wurtzite GaN co-doped with Mg (16.7% of cation sites) and Ti (16.7% of cation sites) (zero external stress, single Ga32Mg8Ti8N48 SQS cell, concerted ferroelectric switching via layered hexagonal geometry) was studied in r2SCAN+rVV10, where its transition-state volume per cation equals 22.28 Å^3, its transition-state c/a ratio equals 1.332 and its computed E_g (at the transition state) equals 1.23 eV.

wurtzite ZnO doped with 8.33% Ca on the cation sites (zero external stress, single Zn44Ca4O48 SQS cell, concerted ferroelectric switching via layered hexagonal geometry) was studied in r2SCAN+rVV10, where its transition-state volume per cation equals 23.11 Å^3, its transition-state c/a ratio equals 1.296 and its computed E_g (at the transition state) equals 1.55 eV.

Within r2SCAN+rVV10, vacancy-compensated Y-doped HfO2 (monoclinic, P21/c) with 6.25% Y on cation sites and 1.56% vacancies on O sites (in-plane lattice fixed to the polar phase's (111) plane at +2% biaxial strain, most stable orientation of this phase, one Hf30Y2O63 special quasirandom structure) is found to have a volume per cation site of 33.52 Å^3 and an average biaxial film stress σ_f (compressive negative) of -2.5 GPa.

wurtzite ZnO doped with 25% Cd on the cation sites ((0001)-oriented film at +1% biaxial strain, single Zn36Cd12O48 special quasirandom structure) was studied in r2SCAN+rVV10, where its volume per cation site equals 25.49 Å^3, its c/a axial ratio equals 1.562, its average internal parameter u equals 0.3888 and its average biaxial film stress σ_f (compressive negative) equals 1.7 GPa.

beryllium-substituted zincblende Al0.67Sc0.33N with a cation-site dopant fraction of 18.8% balanced by vacancies at 6.25% of the nitrogen positions (fully relaxed Al23Sc16Be9N45 supercell, one special quasi-random structure) was studied in r2SCAN+rVV10, where its volume per cation site equals 22.55 Å^3.

HfO2 in the tetragonal P42/nmc structure with Ba replacing 3.12% of the cations, charge-balanced by vacancies on 1.56% of the O sites (in-plane lattice fixed to the polar phase's (111) plane at +3% biaxial strain, most stable orientation of this phase, one Hf31BaO63 special quasirandom structure) was studied in r2SCAN+rVV10 (remark: the tetragonal cell is distorted, and is tetragonal only on average), where its volume per cation site equals 34.34 Å^3 and its average biaxial film stress σ_f (compressive negative) equals 3.9 GPa.

wurtzite AlN doped with 16.7% Sc on the cation sites ((0001)-oriented film at +3% biaxial strain, single Al40Sc8N48 special quasirandom structure) was studied in r2SCAN+rVV10, where its volume per cation site equals 22.53 Å^3, its c/a axial ratio equals 1.481, its average internal parameter u equals 0.4007 and its average biaxial film stress σ_f (compressive negative) equals 10.3 GPa.

layered hexagonal (held flat) GaN with Ca on 12.5% of the cation sites and Ti on 12.5% of the cation sites (stress-free, one quasi-random Ga36Ca6Ti6N48 cell) was studied in r2SCAN+rVV10, where its volume per cation site equals 23.33 Å^3 and its c/a axial ratio equals 1.354.

antipolar o-ZrO2 (Pbca) containing 6.25% Al and 3.12% Ge on a cation basis plus compensating V_O on 1.56% of the O sublattice (fully relaxed Zr29Al2GeO63 supercell, one special quasi-random structure) was studied in r2SCAN+rVV10, where its volume per cation site equals 33.04 Å^3.

Within r2SCAN+rVV10, antipolar orthorhombic Pbca Hf0.75Zr0.25O2 with 1.56% uncompensated O vacancies on the O sites (fully relaxed Hf24Zr8O63 supercell, one special quasi-random structure) is found to have a volume per cation site of 33.01 Å^3.

layered hexagonal (held flat) GaN with Zn on 16.7% of the cation sites and Zr on 16.7% of the cation sites (stress-free, one quasi-random Ga32Zn8Zr8N48 cell) was studied in r2SCAN+rVV10, where its volume per cation site equals 23.47 Å^3 and its c/a axial ratio equals 1.386.

wurtzite GaN co-doped with Mg (25% of cation sites) and Si (25% of cation sites) (fully relaxed Ga24Mg12Si12N48 supercell, one special quasi-random structure) was studied in r2SCAN+rVV10, where its volume per cation site equals 22.00 Å^3, its c/a axial ratio equals 1.610 and its average internal parameter u equals 0.3791.

Within r2SCAN+rVV10, polar orthorhombic (Pca21) HfO2 with Mg on 3.12% of the cation sites and compensating vacancies on 1.56% of the O sites ((001) film at -1% biaxial strain, one quasi-random Hf31MgO63 cell, uniform polarization reversal with the polar and spacer layers swapping roles) is found to have a transition-state volume per cation of 32.65 Å^3 and a computed E_g (at the transition state) of 4.61 eV.

polar orthorhombic (Pca21) Hf0.5Zr0.5O2 with N on 3.12% of the anion sites and compensating vacancies on 1.56% of the O sites ((001)-oriented film at 0% biaxial strain, single Hf16Zr16O61N2 special quasirandom structure) was studied in r2SCAN+rVV10, where its volume per cation site equals 33.61 Å^3, its average anion off-centering along the polar direction, relative to the fluorite sites equals 0.274 angstrom and its average biaxial film stress σ_f (compressive negative) equals 0.0 GPa.

ZrO2 (polar orthorhombic Pca2₁) doped with Al on 6.25% of the cation sublattice and charge-balanced by vacancies on 1.56% of O sites ((001) film, biaxial strain ε = -3%, one Zr30Al2O63 quasirandom cell, lowest-lying unconstrained +P to −P path found, 32 f.u.) was studied in r2SCAN+rVV10, where its transition-state volume per cation equals 32.45 Å^3 and its computed E_g (at the transition state) equals 4.09 eV.

Within r2SCAN+rVV10, AlN, layered hexagonal, buckling suppressed by constraint, cation-site dopants Zn (4.17%) and Zr (4.17%) (fully relaxed Al44Zn2Zr2N48 supercell, one special quasi-random structure) is found to have a volume per cation site of 19.96 Å^3 and a c/a axial ratio of 1.265.

wz-Zn0.67Mg0.33O with Y and compensating vacancies on 8.33% and 4.17% of the cation lattice sites, respectively (zero stress, single Zn26Mg16Y4O48 SQS, lowest-energy unconstrained switching path found, 48 f.u. reversed) was studied in r2SCAN+rVV10, where its transition-state volume per cation equals 23.10 Å^3, its transition-state c/a ratio equals 1.302 and its computed E_g (at the transition state) equals 1.92 eV.

Within r2SCAN+rVV10, wurtzite AlN with B on 8.33% of the cation sites ((0001) film at +1% biaxial strain, one quasi-random Al44B4N48 cell) is found to have a volume per cation site of 20.19 Å^3, a c/a axial ratio of 1.578, an average internal parameter u of 0.3841 and an average biaxial film stress σ_f (compressive negative) of 4.8 GPa.

wurtzite Al0.83Sc0.17N doped with 8.33% Gd on the cation sites (fully relaxed Al36Sc8Gd4N48 supercell, one special quasi-random structure) was studied in r2SCAN+rVV10, where its volume per cation site equals 23.05 Å^3, its c/a axial ratio equals 1.555 and its average internal parameter u equals 0.3903.

hexagonal layered GaN with the atomic layers fixed flat (epitaxially strained to the (0001) plane of the wurtzite phase at -1% biaxial strain) was studied in r2SCAN+rVV10, where its volume per cation site equals 22.13 Å^3, its c/a axial ratio equals 1.643 and its average biaxial film stress σ_f (compressive negative) equals -25.9 GPa.

ZnO with 50% cation-site Mg doping in the layered-hexagonal (h-BN-type) phase, layers held planar (ε_xx = ε_yy = +2% referred to the wurtzite phase's (0001) plane, one SQS realization, Zn24Mg24O48) was studied in r2SCAN+rVV10, where its volume per cation site equals 21.26 Å^3, its c/a axial ratio equals 1.351 and its average biaxial film stress σ_f (compressive negative) equals -13.7 GPa.

Within r2SCAN+rVV10, Pca21-phase Hf0.5Zr0.5O2 doped with 6.25% La and 3.12% Ge (cation-site basis) and containing 1.56% compensating O vacancies (O-site basis) (zero stress, single Zr15Hf14La2GeO63 SQS, lowest-energy unconstrained switching path found, 32 f.u. reversed) is found to have a transition-state volume per cation of 34.17 Å^3 and a computed E_g (at the transition state) of 4.35 eV.

Al0.67Sc0.33N with 16.7% cation-site La doping in the layered-hexagonal (h-BN-type) phase, layers held planar (ε_xx = ε_yy = 0% referred to the wurtzite phase's (0001) plane, one SQS realization, Al24Sc16La8N48) was studied in r2SCAN+rVV10, where its volume per cation site equals 24.54 Å^3, its c/a axial ratio equals 1.421 and its average biaxial film stress σ_f (compressive negative) equals -12.9 GPa.

Within r2SCAN+rVV10, polar orthorhombic (Pca21) HfO2 with C on 3.12% of the cation sites (stress-free, one quasi-random Hf31CO64 cell, uniform polarization reversal with the polar and spacer layers swapping roles) is found to have a transition-state volume per cation of 35.21 Å^3 and a computed E_g (at the transition state) of 4.69 eV.

GaN, layered hexagonal, buckling suppressed by constraint, cation-site dopants Li (2.08%) and Zr (4.17%) (fully relaxed Ga45Zr2LiN48 supercell, one special quasi-random structure) was studied in r2SCAN+rVV10, where its volume per cation site equals 22.46 Å^3 and its c/a axial ratio equals 1.417.

a zb-GaN supercell whose cation sublattice is 2.08% zinc and whose anion sublattice is 2.08% oxygen (fully relaxed Ga47ZnN47O supercell, one special quasi-random structure) was studied in r2SCAN+rVV10, where its volume per cation site equals 22.65 Å^3.

wurtzite Al0.75Sc0.25N with P on 8.33% of the anion sites (stress-free, one quasi-random Al36Sc12P4N44 cell) was studied in r2SCAN+rVV10, where its volume per cation site equals 23.62 Å^3, its c/a axial ratio equals 1.531 and its average internal parameter u equals 0.3960.

wurtzite ZnO co-doped with Li (25% of cation sites) and Al (25% of cation sites) (fully relaxed Zn24Li12Al12O48 supercell, one special quasi-random structure) was studied in r2SCAN+rVV10, where its volume per cation site equals 21.71 Å^3, its c/a axial ratio equals 1.594 and its average internal parameter u equals 0.3804.

m-phase HfO2 (P21/c) containing lanthanum at 6.25% and tantalum at 6.25% of all cations (in-plane lattice fixed to the polar phase's (001) plane at -2% biaxial strain, most stable orientation of this phase, one Hf28La2Ta2O64 special quasirandom structure) was studied in r2SCAN+rVV10, where its volume per cation site equals 34.00 Å^3 and its average biaxial film stress σ_f (compressive negative) equals -9.6 GPa.

wurtzite GaN doped with 8.33% Fe on the cation sites (fully relaxed Ga44Fe4N48 supercell, one special quasi-random structure) was studied in r2SCAN+rVV10, where its volume per cation site equals 22.69 Å^3, its c/a axial ratio equals 1.628, its average internal parameter u equals 0.3769 and its M_tot per cell (spin only, FM start) equals 20 Bohr magnetons.

Within r2SCAN+rVV10, Sc+Ta co-substituted ZrO2 with the tetragonal P42/nmc structure (cation-site fractions: 6.25% Sc, 6.25% Ta) (fully relaxed Zr28Sc2Ta2O64 supercell, one special quasi-random structure) is found to have a volume per cation site of 33.44 Å^3.

Within r2SCAN+rVV10, wurtzite AlN co-doped with B (8.33% of cation sites) and Gd (8.33% of cation sites) (fully relaxed Al40B4Gd4N48 supercell, one special quasi-random structure) is found to have a volume per cation site of 21.19 Å^3, a c/a axial ratio of 1.579 and an average internal parameter u of 0.3825.